| compound | space group | system | functional | remark | result |
|---|---|---|---|---|---|
| aqueous cleavage of the Si-O bond of SiF-O at a corner of the prism Si6O9, on the edge between its two triangles, whose other corners bear H (a cluster model of SiO2) by HF with H3O⁺ | - | extra explicit H2O: 3, etchant: 1 mol/L, preassociated, mechanism: associative | LC-ωPBE-D3(BJ)/SMD//B3LYP-D4 | this method missed its lab check; the change with temperature is unreliable | log₁₀(k_TST/s⁻¹) per bond (80 °C, [preassociated etchant] = 1 M) 1.1 |
| non-crystalline In–Ga–Zn oxide with [In]:[Ga]:[Zn] = 2:1:3 | - | O atom (neighbours Zn at 1.89 Å (which has 5 O), Ga at 1.92 Å (4 O), Zn at 1.97 Å (4 O), In at 2.45 Å (6 O); 3.93 Å from the defect) at an O vacancy (charge +2; the missing O was bonded to 2 In, 1 Ga and 1 Zn; nearest metals In at 2.2 Å, Ga at 2.3 Å, In at 2.3 Å, Zn at 2.9 Å and Zn at 3.4 Å), 1 eV broadening, energies calibrated against the measured ZnO peak | r²SCAN with a full core hole | such values missed their lab check; a learned potential made the glass; includes a lasting rearrangement of the glass | leading-edge position of the O K-edge XAS at σ_abs = 0.25 Mb 531.69 eV; spectral centroid Ec of the oxygen K-edge absorption in the range 528 to 548 eV 538.78 eV; energy of the 1st of 3 peaks in the oxygen K-edge X-ray absorption spectrum 533.1 eV; O K-edge absorption peak energy (2nd of 3 peaks) 536.9 eV; position of the 3rd of 3 oxygen K-edge X-ray absorption peaks 544.1 eV |
| 4H-SiC | No. 186 | F replacing C next to a C-site vacancy, kk configuration on C sites, total magnetic moment 0 μ_B for q = +1 and 1 μ_B for q = 0, metastable configuration for q = +1 | HSE06 | other motions may carry the capture; the carrier moves to other atoms on the way, and a lower barrier may exist; one vibration describes it poorly; such barriers missed their lab check, and real ones can be far lower | Marcus barrier for electron capture in charge state +1 0.13 eV |
| short-circuited Mo(110)/wurtzite Al₀.₆₇Sc₀.₃₃N(0001)/Mo(110) capacitor | - | 8 cation planes thick, ordered alloy with zigzag chains of the rarer cation, at +2% biaxial strain, bcc Mo strained to fit the film, abrupt single-domain model | LDA on r²SCAN+rVV10 geometries | the same calculation in r2SCAN+rVV10 missed its lab check; the electrode is strained by up to 5.7%; includes any change in the interface's bonding | electron barrier with polarization pointing away from the electrode minus that with it pointing toward the electrode -0.20 eV |
| HCOOH* decomposition to COOH* and H* on the (101̄5) face of ruthenium carrying 1.8 acetylacetonate groups per square nanometer | - | 1.69 nm² cell, acac: acetylacetonate | optB88-vdW//rev-vdW-DF2 | not checked against measurements | ΔE of reaction with adsorbates at infinite separation -0.63 eV |
| clean (100)-oriented TiN surface | - | surface N atom (bonded to 5 Ti, and to Zr of the adsorbate; 0.1 Å above the adsorbate-free surface's top heavy atom) beside the adsorbed product of the step Zr(NEtMe)4 → Zr(NEtMe)3* + NEtMe*, adsorbate coverage of 0.86 per nm² | r²SCAN on r²SCAN+rVV10 geometries | the product may have lower forms | ground-state q_Bader(N) -1.91 e; Bader atomic charge q(N) in the core-hole final state, hole charge counted -1.58 e |
| rutile GeO2 | P42/mnm | Ru on Ge's site, net spin 3 μB at charge +1 and 2 μB at charge 0 | DD-r²SCAN | - | (+/0) charge transition level above the VBM 1.46 eV; (+/0) charge transition level below the CBM 3.54 eV |
| wurtzite AlN | - | Y replacing Al next to the N self-interstitial, charge 0, spin 1/2, about Cs symmetry, nucleus: Y with 6 N at 2.16 to 2.86 Å, part of the defect, 2.28 Å from the atom with the most spin | PBEsol on HSE06 geometries | - | net unpaired spin inside the atomic Voronoi polyhedron 0.044 electrons |